Relaxed structures from a DFT study of Fe on In's site at the In core of the 30° Shockley partial in InP (F-43m)

They can include metastable forms and reference structures, such as a clean host or a free molecule. Learned potentials proposed many of the starting structures, and made any amorphous part.

The defect in the dipole's cell (FeIn287P288, charge -1, net moment 4 μB), relaxed in r2SCAN:
576
Lattice="22.3452 -20.4671 0.9988 21.172 20.4671 -0.9253 0 0 16.707" pbc="T T T"
P 13.003 9.796 -0.403
In 27.551 7.211 -0.257
P 27.513 9.771 -0.257
In 15.431 10.639 -0.274
In 29.908 10.638 -0.341
P 17.894 6.389 -0.227
P 25.142 6.371 -0.196
In 20.314 7.227 -0.192
P 20.284 9.783 -0.206
In 22.697 10.628 -0.203
P 15.463 13.196 -0.247
P 22.698 13.185 -0.162
In 17.883 14.045 -0.17
In 25.104 14.034 -0.198
In 25.222 3.813 -0.134
P 17.958 16.602 -0.074
P 25.129 16.59 -0.113
In 20.379 17.469 -0.054
In 15.86 0.443 0.034
In 22.946 0.41 0.025
P 13.522 -0.48 0.14
In 13.55 -3.036 0.294
In 28.047 -2.988 0.288
P 30.535 -7.213 0.398
In 11.177 -6.571 0.485
In 32.944 -6.252 0.495
P 11.227 -4.053 0.495
P 32.882 -3.687 0.509
P 8.737 -7.285 0.621
In 6.345 -3.006 0.74
In 35.343 -2.94 0.862
P 6.394 -0.442 0.874
In 4.059 0.471 0.996
P 42.959 -0.439 1.102
In 40.56 0.421 1.171
P 4.408 3.006 1.247
P 35.609 -0.403 1.284
In 6.859 3.84 1.306
P 6.923 6.395 1.421
In 35.909 3.863 1.519
P 9.976 -0.638 1.633
P 35.964 6.421 1.559
In 9.36 7.219 1.617
P 11.892 2.923 1.718
P 33.51 3.085 1.683
In 31.145 7.279 1.703
P 31.13 9.829 1.731
In 11.792 10.694 1.665
In 14.303 3.831 1.844
P 14.243 6.386 1.764
P 28.762 6.38 1.826
P 16.652 9.789 1.825
In 26.312 10.622 1.839
In 28.832 3.814 1.886
P 21.524 6.376 1.904
In 16.669 7.233 1.852
In 23.938 7.22 1.893
P 23.903 9.778 1.883
In 19.072 10.635 1.881
P 19.09 13.193 1.92
P 26.305 13.18 1.876
In 21.503 14.045 1.936
P 31.267 -0.633 1.975
P 19.184 2.975 1.954
P 26.428 2.965 1.956
In 21.599 3.82 1.969
P 21.564 16.603 2.03
In 23.973 17.468 2.002
P 24.178 -0.443 2.109
In 12.245 0.412 2.144
In 19.35 0.425 2.134
In 26.588 0.405 2.07
P 16.947 -0.427 2.185
P 19.529 -17.484 2.3
In 21.934 -16.617 2.251
P 22.009 -14.058 2.336
In 24.424 -13.2 2.342
In 21.999 -6.392 2.339
P 21.932 -3.837 2.262
In 17.105 -2.981 2.3
In 24.353 -2.996 2.269
In 33.457 0.596 2.321
In 17.193 -13.202 2.399
P 17.201 -10.644 2.427
P 24.456 -10.641 2.372
In 19.609 -9.796 2.376
In 26.878 -9.78 2.417
P 19.585 -7.239 2.358
P 26.884 -7.221 2.384
In 14.753 -6.407 2.449
P 14.709 -3.848 2.409
P 29.389 -3.759 2.359
Fe 31.658 -2.948 2.394
In 29.306 -6.31 2.458
In 9.963 -3.103 2.478
P 31.728 -10.677 2.561
In 12.375 -9.824 2.567
P 12.357 -7.272 2.61
P 34.156 -7.209 2.6
In 7.532 -6.438 2.718
In 36.585 -6.388 2.827
P 7.559 -3.885 2.778
In 7.825 0.433 2.804
P 36.643 -3.834 2.918
In 39.082 -3.01 3.018
P 2.974 -0.438 3.103
P 39.36 -0.46 3.239
In 0.583 0.436 3.163
In 36.96 0.363 3.352
P 8.135 2.933 3.378
P 37.095 2.952 3.573
In 10.593 3.732 3.745
P 10.584 6.314 3.728
In 34.77 7.258 3.663
In 32.372 3.964 3.792
P 32.343 6.499 3.791
In 13.001 7.223 3.834
P 13.004 9.793 3.771
In 29.925 10.653 3.831
In 27.558 7.229 3.916
P 27.524 9.788 3.918
In 15.428 10.645 3.902
P 15.451 13.205 3.928
P 30.036 2.933 3.952
P 15.526 2.972 3.97
In 17.955 3.819 4.027
In 25.222 3.816 4.035
P 17.887 6.375 3.952
P 25.151 6.376 3.978
In 20.308 7.223 3.987
P 20.286 9.781 3.97
In 22.7 10.632 3.975
P 22.714 13.193 4.013
In 17.873 14.045 4.01
In 25.123 14.05 3.979
In 30.146 0.331 4.054
P 22.816 2.969 4.064
P 17.938 16.602 4.11
P 25.19 16.613 4.061
In 20.356 17.464 4.126
P 27.734 -0.459 4.195
P 20.584 -0.438 4.208
In 15.662 0.427 4.236
In 22.982 0.415 4.188
P 23.131 -17.473 4.337
In 25.55 -16.607 4.342
In 20.726 -2.99 4.346
In 18.31 -16.633 4.396
P 25.631 -14.051 4.434
In 20.795 -13.209 4.429
P 23.213 -7.24 4.434
In 18.38 -6.396 4.449
P 18.321 -3.841 4.381
P 25.579 -3.841 4.373
P 32.94 -3.686 4.412
In 28.021 -3.01 4.366
P 13.221 -0.435 4.37
P 18.388 -14.068 4.474
In 28.055 -13.197 4.5
P 20.815 -10.649 4.462
P 28.096 -10.638 4.515
In 16 -9.804 4.526
In 23.23 -9.797 4.455
P 15.976 -7.25 4.519
In 25.637 -6.394 4.455
In 13.476 -2.987 4.476
P 13.601 -10.662 4.622
In 30.523 -9.77 4.625
P 30.543 -7.206 4.559
In 32.954 -6.246 4.648
In 11.114 -6.363 4.672
P 11.058 -3.769 4.689
P 8.732 -7.259 4.797
In 6.432 -2.999 4.908
In 35.382 -2.994 5.009
P 6.738 -0.438 4.998
In 4.292 0.43 5.137
In 33.58 0.644 5.122
P 42.879 -0.442 5.292
In 40.484 0.424 5.37
P 4.446 2.985 5.412
P 35.823 -0.488 5.48
In 6.883 3.823 5.463
P 6.934 6.384 5.583
In 35.947 3.889 5.676
P 35.976 6.441 5.741
In 9.365 7.218 5.784
In 11.793 10.693 5.835
P 11.841 2.889 5.926
P 33.561 3.099 5.855
P 14.229 6.363 5.946
In 31.14 7.285 5.896
P 31.128 9.833 5.911
In 14.274 3.8 6.033
In 28.823 3.808 6.017
P 28.759 6.375 5.995
In 16.657 7.221 6.027
P 16.647 9.78 5.997
In 26.311 10.616 6.016
P 19.191 2.975 6.128
P 26.42 2.964 6.129
In 21.605 3.819 6.144
P 21.527 6.375 6.079
In 23.94 7.217 6.066
P 23.902 9.775 6.059
In 19.069 10.629 6.056
P 19.092 13.187 6.091
P 26.298 13.173 6.059
In 21.505 14.044 6.107
P 31.462 -0.392 6.173
P 21.571 16.604 6.193
In 23.98 17.478 6.158
P 16.969 -0.436 6.282
P 24.152 -0.446 6.302
In 19.366 0.424 6.269
In 26.55 0.406 6.266
In 21.918 -16.616 6.43
P 21.933 -3.837 6.448
In 24.353 -2.997 6.445
P 19.51 -17.482 6.475
P 22 -14.057 6.513
In 24.414 -13.196 6.519
P 24.448 -10.64 6.547
P 19.585 -7.236 6.543
In 21.999 -6.392 6.519
P 14.71 -3.858 6.535
P 29.263 -3.811 6.517
In 17.104 -2.989 6.455
In 31.7 -2.924 6.501
In 17.205 -13.192 6.575
P 17.204 -10.637 6.612
In 19.613 -9.793 6.556
In 26.872 -9.789 6.594
P 26.871 -7.232 6.558
In 14.759 -6.414 6.606
In 29.301 -6.368 6.625
In 12.104 0.406 6.565
P 31.729 -10.677 6.732
In 12.374 -9.831 6.702
P 12.36 -7.28 6.699
P 34.157 -7.206 6.765
In 7.526 -6.453 6.906
In 9.927 -3.102 6.918
In 36.587 -6.394 7.017
P 7.527 -3.905 6.999
P 36.632 -3.838 7.113
In 39.068 -2.995 7.201
P 3.005 -0.427 7.19
In 7.681 0.45 7.232
In 0.606 0.436 7.278
P 39.302 -0.442 7.46
In 36.902 0.445 7.594
P 8.09 2.969 7.58
P 9.932 -0.628 7.743
P 37.095 3.003 7.76
In 34.76 7.275 7.84
In 10.561 3.752 7.941
In 32.365 3.893 7.948
P 10.575 6.329 7.906
P 13.003 9.797 7.946
P 32.352 6.451 7.96
In 12.996 7.227 8.01
In 29.909 10.636 8.011
P 15.555 2.977 8.143
P 29.999 2.992 8.125
P 17.894 6.389 8.127
In 27.554 7.207 8.093
P 20.283 9.783 8.147
P 27.514 9.767 8.095
In 15.432 10.637 8.079
P 15.464 13.196 8.104
In 30.185 0.439 8.203
P 22.813 2.965 8.244
In 17.97 3.837 8.198
In 25.224 3.812 8.216
P 25.144 6.369 8.157
In 20.314 7.227 8.162
In 22.697 10.628 8.151
P 22.698 13.185 8.192
In 17.886 14.046 8.182
In 25.104 14.034 8.156
P 25.129 16.59 8.241
P 27.786 -0.438 8.345
P 17.957 16.603 8.273
In 20.38 17.469 8.298
P 20.537 -0.433 8.394
In 15.86 0.444 8.388
In 22.946 0.41 8.377
P 23.138 -17.475 8.502
In 25.559 -16.612 8.5
In 20.709 -2.986 8.523
P 13.522 -0.48 8.494
In 18.324 -16.623 8.582
P 25.632 -14.055 8.599
In 20.798 -13.206 8.61
P 20.82 -10.647 8.64
In 23.234 -9.795 8.635
P 23.219 -7.239 8.612
In 18.366 -6.39 8.628
In 25.641 -6.392 8.635
P 18.298 -3.832 8.56
P 25.584 -3.836 8.552
In 13.55 -3.036 8.648
In 28.013 -2.984 8.578
P 18.392 -14.061 8.653
In 28.061 -13.215 8.667
P 28.093 -10.652 8.69
In 15.985 -9.797 8.705
P 15.957 -7.239 8.701
P 30.531 -7.223 8.742
P 32.969 -3.736 8.707
P 13.575 -10.632 8.8
In 30.52 -9.792 8.802
In 11.177 -6.571 8.839
In 32.953 -6.312 8.831
P 11.227 -4.054 8.849
P 8.737 -7.287 8.974
In 6.345 -3.006 9.094
In 35.408 -2.934 9.196
P 6.393 -0.442 9.228
In 4.059 0.471 9.349
P 42.96 -0.439 9.454
In 40.561 0.422 9.519
P 35.617 -0.399 9.634
P 4.407 3.005 9.6
In 6.858 3.839 9.66
P 6.922 6.394 9.775
In 35.923 3.879 9.871
P 35.968 6.434 9.912
P 9.976 -0.638 9.987
P 33.519 3.121 10.041
In 9.36 7.215 9.971
In 11.795 10.683 10.019
P 11.892 2.924 10.072
P 14.242 6.388 10.118
In 31.147 7.28 10.055
P 31.131 9.829 10.084
In 14.302 3.832 10.198
In 28.831 3.815 10.239
P 28.763 6.379 10.179
In 16.668 7.232 10.205
In 23.939 7.219 10.246
P 16.652 9.789 10.178
P 23.904 9.777 10.236
In 19.072 10.635 10.235
In 26.313 10.62 10.191
P 26.305 13.179 10.229
P 31.261 -0.456 10.336
P 19.184 2.975 10.307
P 26.428 2.965 10.31
In 21.6 3.819 10.322
P 21.525 6.376 10.257
P 19.089 13.193 10.274
In 21.503 14.045 10.29
In 26.584 0.408 10.427
P 21.561 16.604 10.384
In 23.972 17.468 10.355
P 16.948 -0.427 10.539
P 24.178 -0.443 10.464
In 12.245 0.413 10.497
In 19.351 0.425 10.488
In 21.933 -16.62 10.604
P 21.934 -3.836 10.617
In 24.353 -2.994 10.624
P 19.528 -17.484 10.652
P 22.006 -14.061 10.689
In 24.421 -13.208 10.695
P 24.447 -10.649 10.725
In 19.611 -9.794 10.73
P 19.586 -7.237 10.712
P 26.859 -7.244 10.738
In 22 -6.391 10.693
P 29.235 -3.836 10.712
In 17.106 -2.981 10.653
In 31.659 -2.953 10.748
In 33.507 0.654 10.694
In 17.198 -13.196 10.752
P 17.202 -10.64 10.781
In 26.869 -9.801 10.77
In 14.754 -6.406 10.802
In 29.285 -6.391 10.814
P 14.71 -3.848 10.763
In 9.963 -3.104 10.832
P 31.727 -10.68 10.915
In 12.375 -9.824 10.921
P 12.358 -7.271 10.963
P 34.16 -7.211 10.956
In 7.533 -6.439 11.07
P 7.559 -3.886 11.131
In 36.594 -6.395 11.182
In 7.824 0.433 11.158
P 36.652 -3.837 11.274
In 39.097 -3.01 11.372
P 2.973 -0.438 11.456
In 0.582 0.435 11.516
P 39.369 -0.461 11.591
In 36.974 0.368 11.703
P 8.135 2.932 11.732
P 37.097 2.956 11.925
In 34.773 7.262 12.019
In 10.592 3.732 12.099
P 10.584 6.315 12.083
P 32.344 6.51 12.148
P 13.002 9.795 12.131
In 32.378 3.977 12.159
In 13 7.223 12.189
In 29.926 10.653 12.185
P 15.526 2.972 12.323
P 30.035 2.959 12.317
P 17.887 6.375 12.305
P 25.152 6.375 12.332
In 20.308 7.223 12.34
In 27.559 7.228 12.27
P 20.286 9.781 12.323
P 27.525 9.787 12.272
In 15.428 10.643 12.257
In 22.7 10.632 12.328
P 15.451 13.204 12.285
In 25.123 14.049 12.332
P 22.817 2.968 12.418
In 17.955 3.819 12.38
In 25.223 3.816 12.393
P 22.714 13.193 12.367
In 17.875 14.045 12.365
P 25.189 16.613 12.414
In 22.984 0.415 12.546
In 30.129 0.374 12.476
P 17.935 16.602 12.471
In 20.355 17.464 12.482
P 27.734 -0.455 12.555
P 20.586 -0.438 12.562
In 15.662 0.427 12.59
P 23.13 -17.474 12.691
In 25.549 -16.609 12.696
P 18.323 -3.84 12.735
P 25.571 -3.844 12.734
In 20.728 -2.99 12.702
P 13.221 -0.435 12.723
In 18.314 -16.632 12.75
P 18.389 -14.067 12.827
P 25.629 -14.053 12.788
In 20.795 -13.209 12.784
P 20.814 -10.649 12.816
In 23.229 -9.798 12.811
P 23.211 -7.241 12.789
In 18.381 -6.395 12.804
In 25.634 -6.398 12.818
In 13.476 -2.987 12.83
In 27.999 -2.997 12.786
In 28.054 -13.202 12.855
P 28.092 -10.642 12.871
In 16.002 -9.802 12.881
P 15.977 -7.248 12.873
P 30.534 -7.216 12.925
P 32.979 -3.722 12.919
P 13.602 -10.659 12.976
In 30.521 -9.785 12.985
In 11.115 -6.363 13.026
In 32.956 -6.303 13.021
P 11.058 -3.769 13.043
P 8.733 -7.259 13.15
In 6.432 -2.999 13.261
In 35.447 -2.977 13.381
P 6.738 -0.439 13.351
In 4.291 0.43 13.491
In 33.587 0.641 13.495
P 42.88 -0.443 13.646
In 40.486 0.425 13.728
P 35.841 -0.476 13.837
P 4.445 2.984 13.767
In 6.883 3.823 13.818
P 6.933 6.384 13.939
In 35.949 3.887 14.032
P 35.978 6.439 14.095
In 9.364 7.218 14.14
P 33.563 3.1 14.216
In 11.791 10.694 14.199
P 11.841 2.889 14.279
P 14.229 6.363 14.299
In 31.139 7.29 14.255
P 31.127 9.836 14.266
In 14.274 3.8 14.387
In 28.82 3.816 14.389
P 21.527 6.375 14.432
P 28.757 6.381 14.353
In 16.657 7.22 14.38
In 23.94 7.218 14.42
P 16.648 9.78 14.351
P 23.902 9.775 14.412
In 19.069 10.629 14.409
In 26.311 10.617 14.369
P 19.092 13.187 14.446
P 26.298 13.173 14.412
P 19.191 2.975 14.481
P 26.419 2.964 14.485
In 21.605 3.819 14.498
In 21.506 14.044 14.46
P 21.571 16.603 14.548
In 23.98 17.477 14.512
P 16.969 -0.436 14.635
P 31.47 -0.388 14.552
In 19.366 0.424 14.623
In 26.556 0.406 14.641
P 24.156 -0.446 14.659
P 19.511 -17.482 14.83
In 21.918 -16.616 14.784
P 21.935 -3.836 14.805
In 17.104 -2.989 14.809
In 24.356 -2.996 14.815
P 22 -14.057 14.867
In 17.206 -13.192 14.929
In 24.414 -13.195 14.874
P 24.448 -10.639 14.902
In 19.613 -9.792 14.911
P 19.585 -7.236 14.897
P 26.871 -7.23 14.917
In 22 -6.391 14.876
P 14.71 -3.858 14.889
P 29.268 -3.806 14.895
In 12.104 0.405 14.919
P 17.205 -10.636 14.966
In 26.872 -9.787 14.952
In 14.759 -6.414 14.96
In 29.3 -6.364 14.999
In 31.705 -2.913 14.993
P 31.728 -10.678 15.092
In 12.375 -9.83 15.057
P 12.36 -7.279 15.053
P 34.151 -7.203 15.145
In 7.526 -6.453 15.26
In 9.927 -3.102 15.272
In 36.585 -6.394 15.373
P 7.527 -3.905 15.352
P 36.626 -3.841 15.497
P 3.004 -0.427 15.544
In 39.063 -2.996 15.567
In 0.606 0.436 15.633
In 7.681 0.449 15.585
P 39.305 -0.443 15.817
P 8.091 2.968 15.934
In 36.906 0.442 15.967
P 9.932 -0.628 16.097
P 37.097 3.001 16.116
In 34.76 7.273 16.196
In 10.561 3.752 16.295
In 32.362 3.895 16.311
P 10.575 6.328 16.261
P 32.352 6.452 16.315
In 12.996 7.227 16.365
P 15.555 2.977 16.496
P 30.001 2.984 16.485
In 30.219 0.43 16.628
P 22.812 2.965 16.598
In 17.97 3.837 16.552
P 20.536 -0.433 16.747
P 27.803 -0.44 16.705
P 23.138 -17.474 16.856
In 18.324 -16.623 16.938
In 25.559 -16.61 16.854
P 18.297 -3.833 16.913
P 25.602 -3.827 16.912
In 20.707 -2.986 16.877
P 18.393 -14.061 17.008
P 25.633 -14.053 16.953
In 20.799 -13.205 16.965
In 28.061 -13.211 17.022
P 20.822 -10.645 16.995
P 28.095 -10.648 17.045
In 23.236 -9.792 16.991
P 23.224 -7.235 16.967
In 18.365 -6.39 16.982
In 25.645 -6.381 16.997
In 15.985 -9.798 17.059
P 15.956 -7.239 17.054
P 13.575 -10.634 17.154
In 30.519 -9.777 17.161
